Simulation summary

| crystal | symmetry | method | result |
|---|---|---|---|
| Ba2 Bi1 In1 S5(112) surface | Cmc21, orthorhombic | r2SCAN+rVV10 | surface energy 0.70 J/m² |
| Hf2 N1 Sb2 | P-3m1, trigonal | DFT (r2SCAN) | volume 20.6 Å³ per atom |
| VW2O6 | P42/mnm | DFT (r2SCAN) | net magnetic moment 0.00 μB per atom |
| C3 F6 N1 O2 Y9 | Cm, monoclinic | DFT (r2SCAN) | volume 14.7 Å³ per atom |